Simulation summary

silicon nitride cluster model Si(NH2)3-NH2 in the second intermediate state of its Si–N bond-breaking reaction with NH3 in water, 3 further explicit waters, etchant at 1 mol/L, associative path; at this point: adduct | B3LYP-D4/C-PCM | Si-N distance (bond to the leaving group): 1.945 Å
the third transition state in the aqueous cleavage of the Si-N bond of Si(CH3)(NH2)2-NHSiH3 (a cluster model of SiCN) by HF with HCl, 3 further explicit waters, etchant at 1 mol/L, its parts already together, associative path; at this point: H transfer | B3LYP-D4/C-PCM | Si-N distance (bond to the leaving group): 1.805 Å | magnitude of the imaginary frequency: 692 cm-1
first Si-N cleavage intermediate (silicon nitride cluster model SiF3-NHSiH3, etching species HF2⁻, aqueous), 6 further explicit waters, etchant at 1 mol/L, associative path; at this point: adduct | B3LYP-D4/C-PCM | Si-N distance (bond to the leaving group): 1.726 Å | Si-O distance (new bond): 1.731 Å | angle between the new bond and the bond to the leaving group: 124 degrees
fourth transition state in the aqueous cleavage of the Si-N bond of Si(CH3)(NH2)2-NHSiH3 (a cluster model of SiCN) by H2F3⁻, 3 further explicit waters, etchant at 1 mol/L, associative path; at this point: H transfer | B3LYP-D4/C-PCM | Si-N distance (bond to the leaving group): 1.933 Å | magnitude of the imaginary frequency: 637 cm-1
intermediate in the aqueous cleavage of the Si-N bond of Si(NH2)2-NH in the ring Si(NH2)2NH(SiH2NH)3 (a cluster model of silicon nitride) by OH⁻, 3 further explicit waters, etchant at 1 mol/L, associative path; at this point: adduct | B3LYP-D4/C-PCM | Si-N distance (bond to the leaving group): 1.759 Å | Si-O distance (new bond): 1.910 Å | angle between the new bond and the bond to the leaving group: 84 degrees
TS2 for Si–N bond cleavage in Si(NHSiH3)F2–NHSiH3 (silicon nitride cluster model) by H2F3⁻ in water, 3 further explicit waters, etchant at 1 mol/L, associative path; at this point: 2 H transfers | B3LYP-D4/C-PCM | Si-N distance (bond to the leaving group): 1.714 Å | magnitude of the imaginary frequency: 936 cm-1
the second transition state in the aqueous cleavage of the Si-N bond of Si(NH2)2(OH)-NHSiH3 (a cluster model of silicon nitride) by HF, 1 further explicit water, etchant at 1 mol/L, associative path; at this point: 2 H transfers | B3LYP-D4/C-PCM | Si-N distance (bond to the leaving group): 1.921 Å | magnitude of the imaginary frequency: 531 cm-1
intermediate 2 of the aqueous SiF3-N(SiH3)2 + HF2⁻ reaction (silicon nitride cluster model, Si–N cleavage), 1 further explicit water, etchant at 1 mol/L, associative path; at this point: adduct | B3LYP-D4/C-PCM | Si-N distance (bond to the leaving group): 2.066 Å | Si-O distance (new bond): 1.759 Å | angle between the new bond and the bond to the leaving group: 88 degrees